Calculated properties

According to RPBE ΔSCF on r2SCAN+rVV10 geometries, a surface Co atom (bonded to 9 Co, and to 2 Si of the adsorbate; 0.1 Å above the adsorbate-free surface's top heavy atom) beside intact adsorbed Si2H6 on bare (0001)-oriented cobalt surface (coverage 1.19 × 10¹⁴ cm⁻²) (remark: its lab check passed, but had no case like this; partly dissociated, with a bond stretched by over 18%; its calibration, in a metal, may not carry over; at best metastable, as a reacted form is lower; about the mean of a spin-split line) has a BE(Co 2p3/2) relative to the Fermi edge with single-line experimental calibration of 778.36 eV.

At the r2SCAN on HSE06 geometries level, the (Lu(Hf)–Cu(i)) defect complex in baddeleyite-type hafnium(IV) oxide (charge +1, spin 1/2, about C1 symmetry, nucleus: O with 1 Cu at 1.91 Å, 2 Hf at 2.11 to 2.18 Å and 1 Lu at 2.25 Å, 1.91 Å from the atom with the most spin) (remark: in a test radical the isotropic part was over 25% off the all-electron value) shows an isotropic ¹⁷O HFCC of -43.1 MHz and an electron–nuclear dipolar coupling constant T for ¹⁷O (A∥ = A_iso + 2T) of -18.5 MHz.

At the r2SCAN level, an O atom (bonded to 2 In and 1 Zn; 3.63 Å from the defect) at an O vacancy holding two H (charge 0; as two H on metals; the missing O was bonded to 3 In; nearest metals In at 1.9 Å, In at 2.3 Å, In at 2.4 Å, Zn at 3.2 Å and Zn at 3.3 Å) in amorphous indium zinc oxide with an atomic In:Zn ratio of 1:1 (remark: such values missed their lab check; a learned potential made the glass; includes a lasting rearrangement of the glass) shows a ¹⁷O C_Q of 3.65 MHz and an electric-field-gradient (EFG) asymmetry η of 0.17.

According to ωB97M-V/SMD//B3LYP-D4, the Si(NH2)2(OH)-NHSiH3 + H3PO4 reaction in water (Si–N bond breaking, silicon nitride cluster model) (with 1 more explicit water and 1 M etchant, adduct-forming associative path) (remark: this method missed its lab check; probably overstates the barrier, as another protonated group would leave first; ωB97M-V's Si-N barriers are far below those from measured etch rates) has a gas-phase electronic term ΔE‡_gas of the Gibbs energy of activation at 25 °C of 5.4 kJ mol⁻¹, an implicit solvation contribution to the free energy barrier at 25 °C of 46.0 kJ mol⁻¹, a ZPE contribution to ΔG‡ at 25 °C of -13.8 kJ mol⁻¹, a thermal correction to ΔH‡ at 25 °C (ZPE not included) of -2.8 kJ mol⁻¹ and a −TΔ‡S (25 °C) of 5.9 kJ mol⁻¹.

At the rev-vdW-DF2 level, the surface reaction N2H4(ads) + I(ads) → NH2NH(ads) + HI(ads) on Mo/N-terminated β-Mo2N(001) (remark: not checked against measurements) shows a reaction energy for separately adsorbed reactants and products of 1.69 eV.

At the r2SCAN level, a Zn atom (with a share of the trapped electrons; neighbours O at 2.02, 2.12 and 2.18 Å; nearest metal Ga at 2.40 Å; 1.76 Å from the defect) at an O vacancy holding one H (charge -1; as H on metal; the missing O was bonded to 2 Ga and 1 Zn; nearest metals Zn at 1.8 Å, Ga at 1.9 Å, Ga at 2.1 Å, Zn at 2.7 Å and Ga at 3.4 Å) in amorphous Ga-Zn oxide (Ga:Zn = 1:2) (remark: such values missed their lab check; a learned potential made the glass; metals trap two of the electrons, and in HSE06 such forms are almost never as stable as charge +1) shows a ⁶⁷Zn quadrupole coupling C_Q (eQV_zz/h) of -23.4 MHz and an electric-field-gradient (EFG) asymmetry η of 0.53.

According to r2SCAN+rVV10, the band of the O-C stretch of CH3 bonded to O (mixed with the Si-O stretch of O bonded to C and Si; 3 modes per cell) at the reacting site after the step O-H* + Si(nPr)(OMe)3 → O-Si(OMe)3* + C3H8 on OH-terminated α-cristobalite SiO2(101) with 4.9 single Si-OH groups per nm² (in-plane cell area of 1.6 nm²) (remark: not checked against measurements; the product may have lower forms) has an integrated IR absorption intensity per cell, polarised along the surface normal of 210 km/mol.

At the rev-vdW-DF2 level, Ru(tmm)(CO)3 adsorbed on Ru(10-15) precovered with 8.9 CO per nm² (1.69 nm² cell, tmm: trimethylenemethane) (remark: an adsorbed state may be short-lived) shows a q_Bader(ads) of -0.55 e, a ΔΦ_ads of -0.47 eV and a highest harmonic wavenumber of the adsorbate of 3181 cm-1.

At the r2SCAN level, an In atom (with a share of the trapped electrons; neighbours O at 2.17, 2.18, 2.19 and 2.20 Å; H at 2.41 Å; nearest metal Ga at 2.71 Å; 2.07 Å from the defect) at an O vacancy with one H 2.3 Å away (charge -1; as H on metal; the missing O was bonded to 3 In and 1 Ga; the metals nearest to the vacant site are Ga at 1.8 Å, In at 2.1 Å, In at 2.3 Å, In at 2.7 Å and Zn at 3.0 Å) in amorphous indium gallium zinc oxide with an atomic ratio of In:Ga:Zn = 3:1:2 (remark: a learned potential made the glass; the structure isn't a minimum in HSE06; it may ionize in a larger cell; metals trap two of the electrons, and in HSE06 such forms are almost never as stable as charge +1) shows an additional s electron count in the atom's sphere compared with its defect-free value of 0.10.

At the r2SCAN level, an O atom (bonded to 1 In, 2 Ga and 1 Zn; to 1 In, 1 Ga and 2 Zn without the defect; 2.77 Å from the defect) at interstitial H (charge -1; as a hydroxyl; nearest metals Zn at 2.3 Å, Zn at 2.4 Å, In at 2.6 Å, Ga at 2.6 Å and Ga at 2.7 Å) in amorphous In-Ga-Zn oxide (In:Ga:Zn = 2:3:1) (remark: such values missed their lab check; a learned potential made the glass; metals trap two of the electrons, and in HSE06 such forms are almost never as stable as charge +1; includes a lasting rearrangement of the glass) shows a ¹⁷O C_Q of 2.23 MHz and an electric-field-gradient (EFG) asymmetry η of 0.07.

At the DD-r2SCAN level, vanadium (V, which isn't a vacancy) on Zn's site in zinc-blende ZnS [F-43m] (in its lowest form at each charge) (remark: not checked against measurements) shows a minimum principal component of the elastic dipole tensor for q = 0 (positive = expansive) of 2.0 eV, a second-largest principal component of the elastic dipole tensor for charge state 0 (positive if the defect expands the lattice) of 2.0 eV and a largest principal value of the elastic dipole tensor in charge state 0 (positive for lattice expansion) of 4.7 eV.

At the LAK with a full core hole on r2SCAN geometries level, an O atom (neighbours In at 2.03 Å (which has 5 O), In at 2.12 Å (5 O), In at 2.17 Å (5 O); 2.7 Å from the defect) at an O vacancy (charge 0; the missing O was bonded to 3 In; nearest metals In at 1.7 Å, In at 2.1 Å, In at 2.5 Å, In at 3.1 Å and In at 3.1 Å) in amorphous In-Ga-Zn oxide (In:Ga:Zn = 4:1:1) (remark: such values missed their lab check; a learned potential made the glass; it may ionize in a larger cell) shows an O K-edge XANES onset shift (same atom, with defect minus without) of 0.00 eV and an E_centroid(with defect) − E_centroid(without defect) for the same atom's O K-edge absorption of -0.17 eV.

According to PBEsol ΔSCF on r2SCAN+rVV10 geometries, a surface Ti atom (bonded to 5 O, and to N of the adsorbate; 0.8 Å below the adsorbate-free surface's top heavy atom) beside intact adsorbed NF3 on bare anatase TiO2(101) (coverage 0.86 per nm²) (remark: its lab check passed, but had no case like this; at best metastable, as a reacted form is lower; less sure for a transition metal in a compound) has a Ti 2p3/2 core-level shift with respect to the substrate line of -0.07 eV.

According to CCSD(T)//ωB97X-D3(BJ), the reaction Mo(CO)3(PH3)(g) + e⁻ → Mo(CO)3(g) + PH3⁺(g) + 2e⁻ (remark: not checked against measurements) has a thermochemical onset at 0 K of 11.09 eV.

According to r2SCAN, S diffusion along the Σ17 (410)[001] symmetric tilt grain boundary in fcc Cu (remark: this method missed its lab check; may depend on the cell's width) has an energy barrier for S interstitial or interstitialcy migration along [1-40] of 1.20 eV.

According to r2SCAN+rVV10 on r2SCAN geometries, Pt_i in a-SiN:H ([H] = 20 at.%) (q = +4, midgap Fermi level, mean over the most stable site in each supercell) (remark: not checked against measurements; the glass is a bond-switching model; charge or spin leaves the guest in some cells; the guest binds to a flaw of the glass in some cells) has an E_sol (ref. bulk Pt) of 8.99 eV and a solution energy relative to an isolated Pt atom of 2.88 eV.

At the HSE06 ΔSCF level, an O atom (bonded to 2 Al at 1.75 to 1.85 Å and 1 Ga at 1.96 Å; 3.9 Å from the defect's centre; 1.1 Å into the amorphous Al2O3 from the interface at the Ga face (0001) of GaN) at an N vacancy (charge +3; 1.5 Å into the GaN from the interface at the Ga face (0001) of GaN) in a stack of Al2O3 on (0001) GaN (remark: atoms' shifts narrowly missed their lab check; one small model of the interface; the glass has partly ordered; includes a wider rearrangement of the stack; atoms move off their sites) shows a core-level shift (CLS) of O 1s from its mean binding energy inside the pristine (defect-free) amorphous Al2O3 of 0.88 eV.

According to HSE06, Pb on Cd's site in wurtzite CdSe [P63mc] has a zero-phonon line for electron capture in charge state +1 of 0.91 eV, a reorganisation energy λ for electron capture by a centre of charge +1 of 0.36 eV, an average vibrational quantum for electron capture by a centre of charge +1 of 21 meV, a lower bound on the Huang–Rhys factor S for electron capture in charge state +1 of 17.0, a classical CC-diagram barrier to nonradiative electron trapping by a defect of charge +1 of 0.21 eV and a PL peak position for radiative electron capture by the +1 charge state of 0.55 eV.

At the LAK ΔSCF on r2SCAN geometries level, a Ga atom (with a share of the trapped electrons; neighbours O at 1.83 and 1.95 Å; H at 2.14 Å; nearest metal In at 2.68 Å; 2.06 Å from the defect) at an O vacancy holding one H (charge -1; as H on metal; the missing O was bonded to 3 Ga; nearest metals Ga at 1.5 Å, Ga at 2.1 Å, Ga at 2.4 Å, Ga at 3.7 Å and Ga at 3.8 Å) in amorphous In-Ga-Zn oxide (In:Ga:Zn = 1:4:1) (remark: not checked against measurements; a learned potential made the glass; metals trap two of the electrons, and in HSE06 such forms are almost never as stable as charge +1; without the cell's charged background, about 0.2 eV higher per unit of positive charge) shows a XPS chemical shift ΔEb of the Ga 2p level relative to its mean in the defect-free film of -0.38 eV.

At the BEEF-vdW on rescaled rev-vdW-DF2 geometries level, Zr in place of one Ti atom 4.0 Å below the Al-terminated Al3Ti(110) surface (remark: the same calculation in rev-vdW-DF2 missed its lab check on pure metals) shows a formation energy of substitutional Zr on the Ti site (referenced to the elemental solids) of -0.09 eV.

According to r2SCAN ΔSCF on r2SCAN+rVV10 geometries, a surface Mg atom (bonded to 5 O, and to Cl of the adsorbate; 0.1 Å above the adsorbate-free surface's top heavy atom; one of 4 alike) beside intact adsorbed TaCl5 on bare MgO(100) (coverage 0.71 per nm²) (remark: its lab check passed, but had no case like this; a bond of the surface opens) has a Mg 2p3/2 core-level shift with respect to the substrate line of 0.84 eV, a Mg 2p3/2 CLS in the initial-state approximation, relative to the substrate peak of 0.75 eV and a final-state contribution to the Mg 2p3/2 core-level shift relative to the substrate peak of 0.09 eV.

At the RPBE//rev-vdW-DF2 level, HCOOH* → HCO* + OH* on Mo(321) precovered with 6.3 Br atoms/nm² (in-plane cell area 1.11 nm²) (remark: the reactant is unbound in this method, so this means little) shows an energy barrier for the surface reaction from the adsorbed initial state of 0.36 eV.

According to r2SCAN, a Ga atom (bonded to 5 O; 3.56 Å from the defect) at an O vacancy (charge +2; the missing O was bonded to 3 Ga; nearest metals Ga at 1.7 Å, Ga at 2.1 Å, Ga at 2.8 Å, Ga at 3.1 Å and Ga at 3.6 Å) in amorphous Ga2O3 (remark: not checked against measurements; a learned potential made the glass; includes a lasting rearrangement of the glass; without the cell's charged background, about 0.2 eV higher per unit of positive charge; with the core hole its sign may differ) has a ΔEB(Ga 1s, initial state) with respect to the pristine-film Ga average of -0.01 eV and a Ga 1s binding energy shift without final-state effects, relative to the same atom in the absence of the defect of 0.39 eV.

According to r2SCAN with semicore states, an O atom (bonded to 3 In and 1 Zn at 2.05 to 2.15 Å) in amorphous indium zinc oxide with an atomic In:Zn ratio of 5:1 (pristine, quenched model 7) (remark: such values missed their lab check; a learned potential made the glass) has a ¹⁷O C_Q of 2.92 MHz.